Calculated properties

r²SCAN gives tetragonal YSc4N5 (I4/m) (remark: doubtful) an electron effective mass m* of 0.24 m_e.
optB88-vdW gives AuTlSe2 (I-4m2) (+0.5% biaxial strain in the (001) plane) a density of states within about 0.2 eV of the Fermi energy of 0.825 states/eV per atom, an average electron speed at the Fermi level of 3.638 10⁵ m/s, a strain energy of 0.059 meV/atom and a half-trace of the in-plane stress tensor (compression negative) of 0.096 GPa.
PBEsol predicts that monoclinic Sn6PbSi3 (Cm) (-1.5% uniaxial strain along [100]) has a mean atomic volume of 30.1 Å3/atom.
PBE gives CdZnSn2O6 (R3) (-2.4% biaxial strain in the (0001) plane, other dimensions held) a calculated band gap of 1.36 eV.